Simulation summary

PBEsol run on L12 Fe3Pd, (111) surface plane, 8.6 Å film finished: magnetic moment = 2.20 μB/atom
PBE run on HfO6Pb2Ti (space group P4mm, tetragonal) finished: lattice constant a = 5.679 Å, lattice constant c = 4.351 Å
PBE+D3(BJ) run on Al4SSe3 (space group P3m1, trigonal), As dopant on a S site, 25% As finished: calculated widest gap near the Fermi level = 0.742 eV, calculated gap between filled and empty levels = 0.000 eV
PBEsol run on zinc-blende AlN, As dopant on a N site, 1 in 16 finished: calculated widest gap near the Fermi level = 1.353 eV, calculated gap between filled and empty levels = 1.353 eV [experiment: undoped AlN (zincblende, F-43m): band gap = 5.4 eV (298 K)]